According to r2SCAN, Ba3GeO5 (I4/mcm) has a bulk modulus of 78 GPa.
At the r2SCAN+rVV10 level, MoAl12 (Im-3) shows a bulk modulus of 97 GPa.
According to r2SCAN, Sc2Os5B4 (Pbam) has a bulk modulus of 295 GPa.
According to r2SCAN+rVV10, Cu2GaAlTe4 (I-42m) has a bulk modulus of 59 GPa.
According to r2SCAN+D4, Zn8SbP7Se8S16 (Cm) has a bulk modulus of 32 GPa.
At the PBEsol level, Ni4Ga3Ge (R3) shows a bulk modulus of 166 GPa.
At the r2SCAN+rVV10 level, Ag2CdSnTe4 (I-42m) shows a bulk modulus of 44 GPa.
According to r2SCAN+rVV10, SrO (Pm-3m) has a bulk modulus of 106 GPa. As measured, SrO (rock salt, Fm-3m) has a bulk modulus of 89.26 GPa (single crystal, 298 K, isothermal, ultrasonic pulse).